NbSi2 in P6222, W on Nb's site, rich limits set by the pure elements or spontaneous vacancies, ignoring other compounds; optB86b-vdW on r2SCAN geometries (remark: not checked against measurements); solution energy (Nb-rich, W from bulk W): 0.84 eV; solution energy (Si-rich, W from bulk W): -0.76 eV
adsorbate-free MgO(100), etch step SF4(g) → F (on 1 Mg) + SF3 (on 2 Mg and 1 O), with the surface's Mg-O parted (SF4 breaking its S-F bond), 1.41 nm² slab model; RPBE//r2SCAN+rVV10 (remark: not checked against measurements; a barrierless path may exist; the path starts from an adduct; the saddle covers only a later part of the step; the saddle covers only part of the step); reverse barrier: 0.24 eV
hafnium zirconium oxide HfZrO4 in Pc, No. 7, (O_i–Si_Hf) defect complex, polar orthorhombic phase, Hf and Zr in alternate (001) planes, charge +2, at a 4-fold site of O, C1 symmetry, local vibrational mode: the highest of 5, mainly a stretch of O-O; r2SCAN (remark: its lab check passed, but had no case like this); harmonic wavenumber: 941 cm-1; harmonic wavenumber (¹⁸O in place of ¹⁶O at both of the defect's O): 918 cm-1; harmonic wavenumber (¹⁸O in place of ¹⁶O at an O 1.46 Å from the defect's O): 912 cm-1
C in Fd-3m, No. 227, (Ge_C–B_C) defect complex, ground-state configuration in each charge state; HSE06 (remark: the pair may not be bound); relaxation volume (charge -1, Fermi level at the valence band top): 12.5 Å³; relaxation volume (charge -1, Fermi level at the conduction band bottom): 11.6 Å³; slope of the formation energy with tensile biaxial strain in the (001) plane (charge -1, Fermi level at the valence band top): -645 meV/%; slope of the formation energy with tensile strain under uniaxial stress along [110] (charge -1, Fermi level at the valence band top, minimum over orientations): -320 meV/%; slope of the formation energy with tensile strain under uniaxial stress along [110] (charge -1, Fermi level at the valence band top, maximum over orientations): -318 meV/%
reaction of the SiCN model cluster Si(CH3)(OH)2-NHSiH3 with OH⁻ and N(CH3)4⁺ in water that breaks the Si–N bond, 3 additional explicit water molecules, 1 M preassociated etchant, associative pathway; ωB97M-V/C-PCM//B3LYP-D4 (remark: this method missed its lab check; the change with temperature is unreliable; ωB97M-V's Si-N barriers are far below those from measured etch rates); log10 of the Eyring rate per bond in s⁻¹ (80 °C, 1 mol/L of preassociated etchant): 2.9
rutile O2Sn, (In_Sn–In_Sn) defect complex, charge 0, spin 1, about Cs symmetry, nucleus: Sn with 6 O at 2.01 to 2.18 Å, 3.96 Å from the atom with the most spin; HSE06 (remark: the isotropic part lacks core polarization); principal ¹¹⁹Sn hyperfine value (smallest in size): 48.0 MHz; principal ¹¹⁹Sn hyperfine value (middle in size): 50.3 MHz; principal ¹¹⁹Sn hyperfine value (largest in size): 55.7 MHz
indium gallium zinc oxide InGaZnO4 in P2/m, No. 10, (N_O–Li_Zn) defect complex, cation-ordered structure, O site coordinated by 2 Ga + 2 Zn (mean distance 2.03 Å), total magnetic moment 1 μB for q = +1 and 0 μB for q = 0; HSE06 + one-dimensional multiphonon theory (remark: one charge is never the lowest (negative U); from an extrapolated curve; such values missed their lab check badly, and real capture can be far faster); direct multiphonon capture cross-section at 300 K (hole capture at charge 0): 9.5e-15 cm²; direct multiphonon capture cross-section at 150 K (hole capture at charge 0): 1.2e-14 cm²; direct multiphonon capture cross-section at 450 K (hole capture at charge 0): 8e-15 cm²; direct multiphonon capture coefficient at 300 K (hole capture at charge 0): 7.7e-08 cm³/s; activation energy of the capture cross-section near 300 K (hole capture at charge 0): -0.01 eV
a-In-Zn-O (cation ratio In:Zn = 1:1), O atom (bonded to 2 In and 2 Zn; 3.34 Å from the defect) at an O vacancy holding one H (charge +1; as H on metal; the missing O was bonded to 1 In and 2 Zn; nearest metals Zn at 1.8 Å, In at 2.1 Å, Zn at 2.4 Å, Zn at 3.4 Å and Zn at 3.5 Å); r2SCAN (remark: not checked against measurements; a learned potential made the glass; the structure isn't a minimum in HSE06; without the cell's charged background, about 0.2 eV higher per unit of positive charge; with the core hole its sign may differ); initial-state O 1s binding-energy shift (relative to its element's mean in the defect-free film): 0.33 eV; initial-state O 1s binding-energy shift (relative to the same atom without the defect): 0.16 eV
reaction [Zr(OH)2(H2O)6]²⁺ + C7H6O3 ⇌ [Zr(C7H4O3)(H2O)6]²⁺ + 2 H2O in aqueous solution, ligand, in any protonation state: salicylate; LC-ωPBE-D3(BJ)/SMD//B3LYP-D4 with no outer waters (remark: not checked against measurements, and ωB97M-V/SMD's mean absolute error on binding constants is 9.3 log units); log10 of the equilibrium constant at 25 °C: 5.8
gas-phase dissociation Ge(MeCp)2⁻ (rearranged) → Ge(MeCp)⁻ (rearranged) + MeCp; ωB97M-V//ωB97X-D3(BJ) (remark: not checked against measurements); dissociation energy at 0 K: 2.34 eV
β-Ga2O3, Hg_Ga, charge +1, spin 1, on the Ga site with 6 O at a mean 2.00 Å, about Cs symmetry, nucleus: O with 2 Ga at 1.83 Å and 1 Hg at 2.09 Å, 2.09 Å from the atom with the most spin; HSE06; net p spin on the atom (in its PAW sphere): 0.146 electrons
alpha-Al2O3 in R-3c, No. 167, (O_i–La_Al) defect complex, charge +2, spin 1, about C1 symmetry, nucleus: O with 1 O at 1.32 Å, 2 Al at 1.88 to 2.11 Å and 1 La at 2.60 Å, 5.15 Å from the atom with the most spin; HSE06; net p spin on the atom (in its PAW sphere): 0.244 electrons